1. graphite(0001), one impact of a neutral 5 eV Ar atom, incident at 45° from the normal, on a line that passes 1.26 Å from C at the top and 0.43 Å from C at the top, slab at 0 K, depths below the host's highest atom, negative above it: r2SCAN molecular dynamics (remark: one trajectory, not a mean) depth of the projectile (at 1.3 fs) -3.37 Å, depth of the projectile (at 15.6 fs) -2.88 Å, depth of the projectile (at 28.6 fs) -2.46 Å, depth of the projectile (at 44.2 fs) -2.10 Å, depth of the projectile (at 62.4 fs) -2.03 Å, depth of the projectile (at 80.6 fs) -2.22 Å
2. gas-phase reaction P(OiPr)3 → P(OH)(OiPr)2 + propene: CCSD(T)//PBE0-D3(BJ) (remark: not checked against measurements) activation enthalpy at 298 K (one step) 244.1 kJ/mol